Calculated properties

We ran HSEsol on a neutral H interstitial in NiAs-type AlP (48-atom simulation cell) and found that its near-Fermi-level density of states (DOS, window half-width ≈ 0.4 eV) is 0.068 states/eV per atom. We ran optPBE-vdW on a neutral Ni vacancy defect (site 2 of 2) in Al9Cu2Ag2Ni2 (space group P3m1, no. 156) (45-atom simulation cell) and found that its near-Fermi-level density of states (DOS, window half-width ≈ 0.4 eV) is 0.246 states/eV per atom.